DFT results

Crystal; System; Theory; Remark; Activation energy from the adsorbed reactant [eV]; Apparent activation barrier, referenced to the gas-phase reactant [eV]
the reaction Ru(dmbd)(CO)3* → Ru(CO)3* + dmbd* on Ru(10-15); dmbd: 2,3-dimethylbutadiene; RPBE//rev-vdW-DF2; "it probably has a faster way to split; DFT didn't follow the whole path"; 0.59; -1.30